{"compound": "orthorhombic IrMn₂", "space_group": "Cmcm", "method": "r2SCAN meta-GGA", "resistivity times mean free path [10⁻¹⁶ Ω m²]": 16.0, "resistivity times mean free path, along the best axis [10⁻¹⁶ Ω m²]": 8.9, "resistivity times mean free path, along the worst axis [10⁻¹⁶ Ω m²]": 65.1, "spin polarisation of the current, negative for the minority spin [%]": 0.00}
{"compound": "ZrTa3C4", "space_group": "I4/mmm", "method": "r2SCAN meta-GGA", "resistivity times mean free path [10⁻¹⁶ Ω m²]": 8.9, "resistivity times mean free path, along the best axis [10⁻¹⁶ Ω m²]": 8.2, "resistivity times mean free path, along the worst axis [10⁻¹⁶ Ω m²]": 10.7, "spin polarisation of the current, negative for the minority spin [%]": 0.00}
{"compound": "HfNb2C2", "space_group": "R-3m", "method": "r2SCAN meta-GGA", "resistivity times mean free path [10⁻¹⁶ Ω m²]": 20.8, "resistivity times mean free path, along the best axis [10⁻¹⁶ Ω m²]": 19.6, "resistivity times mean free path, along the worst axis [10⁻¹⁶ Ω m²]": 23.7, "spin polarisation of the current, negative for the minority spin [%]": 0.00}
{"compound": "anti-CdI2-type Ti₂O", "space_group": "P3̄m1", "method": "r2SCAN meta-GGA", "resistivity times mean free path [10⁻¹⁶ Ω m²]": 16.3, "resistivity times mean free path, along the best axis [10⁻¹⁶ Ω m²]": 11.3, "resistivity times mean free path, along the worst axis [10⁻¹⁶ Ω m²]": 20.9, "spin polarisation of the current, negative for the minority spin [%]": 0.00}